amorphous In-Ga-Zn-O (In:Ga:Zn = 4:1:1), O atom (bonded to 1 In, 1 Ga and 2 Zn; 2.50 Å from the defect) at interstitial H (charge +1; as a hydroxyl; nearest metals Ga at 2.5 Å, In at 2.5 Å, In at 2.5 Å, Zn at 2.7 Å and In at 3.3 Å) / r²SCAN (remark: such values missed their lab check; a learned potential made the glass; the sign means little, as η is near 1) / ¹⁷O quadrupole coupling constant (C_Q): 3.07 MHz / ηQ: 0.95